When γ-TiAl(110), Al termination, with F in a subsurface interstitial site (indices of the four-atom cell, the most weakly bound atom of an adsorbed layer of 10.2 F atoms/nm² (7 per cell), with the others left on the surface, most stable site 2.15 to 5 Å deep) is calculated with rev-vdW-DF2, the z(F) − z(top atoms of clean surface) is -2.70 Å, the F–Al NN distance is 1.86 Å, the F–Ti NN distance is 2.15 Å, the distance d_F–F to the nearest neighbouring F of the overlayer is 4.67 Å and the QTAIM charge of F is -0.99 e.